With DFT (r2SCAN), we obtain for fluorine-doped GeO₂ in the rutile (P42/mnm) structure (F on 3.12% of O sites, 2.2×10²¹ F atoms per cm³) (periodic array of neutral dopants, at the undoped r2SCAN lattice) (remark: not checked against measurements) a spin–orbit coupling (SOC) contribution to the Fermi level position above the conduction band bottom for rigid-band filling of the pure host to the same electron density of 0.000 eV.
Calculations on In2O3 (Ia-3) with Re on 3.12% of the In sites (9.5×10²⁰ cm⁻³) (periodic array of neutral dopants, site beside 6 O, at the undoped r2SCAN lattice, site symmetry -3) with DFT (r2SCAN) (remark: not checked against measurements) yield a spin–orbit coupling (SOC) contribution to the Fermi level position above the conduction band bottom for rigid-band filling of the pure host to the same electron density of -0.001 eV.
With r2SCAN on r2SCAN+rVV10 geometries, we obtain for heavily Cl-doped γ-InSe (R3m), [Cl] = 5.3×10²⁰ cm⁻³ (3.12% of Se sites) (bulk layered crystal, periodic array of neutral dopants, site beside 3 In (in its layer's upper half, along z), at the undoped r2SCAN+rVV10 lattice) (remark: not checked against measurements) a spin–orbit coupling (SOC) contribution to the Fermi level position above the conduction band bottom for rigid-band filling of the pure host to the same electron density of -0.004 eV.
Calculations on I-doped ZnSe (F-43m, 6.25% of Se sites substituted, 1.4×10²¹ cm⁻³) (periodic array of neutral dopants, at the undoped r2SCAN lattice) with DFT (r2SCAN) (remark: not checked against measurements) yield a spin–orbit coupling (SOC) contribution to the Fermi level position above the conduction band bottom for rigid-band filling of the pure host to the same electron density of 0.000 eV.
Calculations on orthorhombic Pmc2₁ MgZnO₂ with Al at 2.6×10²¹ cm⁻³ on 12.5% of Zn sites (ordered alloy, periodic array of neutral dopants, at the undoped r2SCAN lattice) with DFT (r2SCAN) (remark: not checked against measurements) yield a spin–orbit coupling (SOC) contribution to the Fermi level position above the conduction band bottom for rigid-band filling of the pure host to the same electron density of -0.001 eV.
With r2SCAN on r2SCAN+rVV10 geometries, we obtain for 2H-stacked MoSe₂ (P63/mmc) in which zirconium substitutes for 4.17% of the molybdenum atoms (impurity density 6.7×10²⁰ cm⁻³) (bulk layered crystal, periodic array of neutral dopants, at the undoped r2SCAN+rVV10 lattice) (remark: not checked against measurements) a SOC-induced change in E_VBM − E_F (undoped host, rigid-band approximation, same hole concentration) of -0.019 eV.
Calculations on GaP (F-43m) with Mg on 6.25% of the Ga sites (1.5×10²¹ cm⁻³) (periodic array of neutral dopants, at the undoped r2SCAN lattice) with DFT (r2SCAN) (remark: not checked against measurements) yield a SOC-induced change in E_VBM − E_F (undoped host, rigid-band approximation, same hole concentration) of 0.027 eV.
Calculations on AlSb (space group F-43m) doped with 5.4×10²⁰ cm⁻³ Te occupying 3.12% of the Sb sublattice (periodic array of neutral dopants, at the undoped r2SCAN+rVV10 lattice) with DFT (r2SCAN) (remark: not checked against measurements) yield a spin–orbit coupling (SOC) contribution to the Fermi level position above the conduction band bottom for rigid-band filling of the pure host to the same electron density of -0.002 eV.
Calculations on hexagonal ZnO (P63mc) in which H substitutes for 1.39% of the O (dopant concentration 5.9×10²⁰ cm⁻³) (periodic array of neutral dopants, at the undoped r2SCAN lattice) with DFT (r2SCAN) (remark: not checked against measurements) yield a spin–orbit coupling (SOC) contribution to the Fermi level position above the conduction band bottom for rigid-band filling of the pure host to the same electron density of 0.000 eV.
Calculations on heavily tantalum-doped β-Ga₂O₃ (C2/m) with dopants occupying 8.33% of the gallium sites (3.2×10²¹ atoms/cm³) (periodic array of neutral dopants, site beside 6 O, at the undoped r2SCAN lattice, site symmetry m) with DFT (r2SCAN) (remark: not checked against measurements; dopant states pin the Fermi level, so the carrier count is an estimate) yield a spin–orbit coupling (SOC) contribution to the Fermi level position above the conduction band bottom for rigid-band filling of the pure host to the same electron density of -0.001 eV.
Calculations on GaSb (space group F-43m) doped with 5.5×10²⁰ cm⁻³ Hg occupying 3.12% of the Ga sublattice (periodic array of neutral dopants, at the undoped r2SCAN+rVV10 lattice) with DFT (r2SCAN) (remark: not checked against measurements) yield a SOC-induced change in E_VBM − E_F (undoped host, rigid-band approximation, same hole concentration) of 0.173 eV.
With r2SCAN on r2SCAN+rVV10 geometries, we obtain for V-substituted 2H-WSe₂ (P63/mmc, 12.5% of the W sublattice, 2.0×10²¹ dopants/cm³) (bulk layered crystal, periodic array of neutral dopants, at the undoped r2SCAN+rVV10 lattice) (remark: not checked against measurements) a SOC-induced change in E_VBM − E_F (undoped host, rigid-band approximation, same hole concentration) of -0.028 eV.